Computed values

- two-atom system of uncharged Sc and Ir in free space, lowest electronic state found: scalar-relativistic r2SCAN highest occupied one-electron energy level at an internuclear separation of 0.7 Å -3.19 eV, highest occupied one-electron energy level at an internuclear separation of 0.8 Å -3.77 eV, highest occupied one-electron energy level at an internuclear separation of 0.9 Å -3.80 eV, highest occupied one-electron energy level at an internuclear separation of 1 Å -3.67 eV, highest occupied one-electron energy level at an internuclear separation of 1.1 Å -3.53 eV, highest occupied one-electron energy level at an internuclear separation of 1.2 Å -3.46 eV
- an isolated pair of neutral Cr and Ta atoms, lowest electronic state found: scalar-relativistic r2SCAN highest occupied one-electron energy level at an internuclear separation of 0.3 Å -5.55 eV, highest occupied one-electron energy level at an internuclear separation of 0.35 Å -5.45 eV, highest occupied one-electron energy level at an internuclear separation of 0.4 Å -4.68 eV, highest occupied one-electron energy level at an internuclear separation of 0.45 Å -3.03 eV, highest occupied one-electron energy level at an internuclear separation of 0.5 Å -3.22 eV, highest occupied one-electron energy level at an internuclear separation of 0.6 Å -2.60 eV
- two-atom system of uncharged C and Te in free space, lowest electronic state found: scalar-relativistic r2SCAN highest occupied one-electron energy level at an internuclear separation of 1.6 Å -6.13 eV, highest occupied one-electron energy level at an internuclear separation of 1.8 Å -6.74 eV
- two-atom system of uncharged V and Lu in free space, lowest electronic state found: scalar-relativistic r2SCAN highest occupied one-electron energy level at an internuclear separation of 2.2 Å -3.50 eV
- an isolated pair of neutral Ti and Os atoms, lowest electronic state found: scalar-relativistic r2SCAN highest occupied one-electron energy level at an internuclear separation of 0.3 Å -4.16 eV, highest occupied one-electron energy level at an internuclear separation of 0.35 Å -4.19 eV, highest occupied one-electron energy level at an internuclear separation of 0.4 Å -5.15 eV, highest occupied one-electron energy level at an internuclear separation of 0.45 Å -2.58 eV, highest occupied one-electron energy level at an internuclear separation of 0.5 Å -2.91 eV, highest occupied one-electron energy level at an internuclear separation of 0.6 Å -2.86 eV
- an isolated pair of neutral P and W atoms, lowest electronic state found: scalar-relativistic r2SCAN highest occupied one-electron energy level at an internuclear separation of 0.6 Å -4.19 eV, highest occupied one-electron energy level at an internuclear separation of 0.7 Å -4.10 eV, highest occupied one-electron energy level at an internuclear separation of 0.8 Å -4.13 eV, highest occupied one-electron energy level at an internuclear separation of 0.9 Å -4.28 eV, highest occupied one-electron energy level at an internuclear separation of 1 Å -4.10 eV, highest occupied one-electron energy level at an internuclear separation of 1.1 Å -4.16 eV
- two-atom system of uncharged Rb and Ru in free space, lowest electronic state found: scalar-relativistic r2SCAN highest occupied one-electron energy level at an internuclear separation of 1.3 Å -4.79 eV, highest occupied one-electron energy level at an internuclear separation of 1.4 Å -4.59 eV, highest occupied one-electron energy level at an internuclear separation of 1.5 Å -4.56 eV, highest occupied one-electron energy level at an internuclear separation of 1.6 Å -4.30 eV, highest occupied one-electron energy level at an internuclear separation of 1.8 Å -3.61 eV, highest occupied one-electron energy level at an internuclear separation of 2 Å -3.14 eV
- two-atom system of uncharged N and Se in free space, lowest electronic state found: scalar-relativistic r2SCAN highest occupied one-electron energy level at an internuclear separation of 0.125 Å -3.26 eV, highest occupied one-electron energy level at an internuclear separation of 0.15 Å -3.21 eV, highest occupied one-electron energy level at an internuclear separation of 0.2 Å -3.13 eV, highest occupied one-electron energy level at an internuclear separation of 0.25 Å -3.09 eV, highest occupied one-electron energy level at an internuclear separation of 0.3 Å -2.61 eV, highest occupied one-electron energy level at an internuclear separation of 0.35 Å -2.88 eV